We ran r²SCAN, quasi-harmonic to first order on alpha-Al2O3 and found that its average linear CTE at 300 K (r2SCAN) is 5.6 ppm/K, its average linear thermal expansion coefficient from 300 to 1000 K calculated with r2SCAN is 7.7 ppm/K, its r2SCAN Grüneisen parameter γ at 300 K is 1.36 and its (∂P/∂T)_V at 300 K (r2SCAN) is 4.18 MPa/K. In the lab, it shows a linear thermal expansion coefficient of 7.5 10⁻⁶/K (sapphire) and a Grüneisen parameter of 1.274 (α-Al2O3 (trigonal), single crystal, 300 K, from Hill average bulk modulus, resonance).

When Cu2Ta4O11 in C2/c is calculated with r²SCAN+U, the ρ_calc is 8.17 g/cc.

We ran r²SCAN+rVV10 on the (31-2) surface of LiCa2Y2AsS4 in No. 12 and found that its surface formation energy is 0.64 J m⁻².

We ran r²SCAN on Ni2SiO6 in P-31m and found that its ρ_calc is 5.49 g/cc, its E_hull (compound itself excluded from the hull) is 240 meV/atom and its E_coh per atom is 4.81 eV/atom.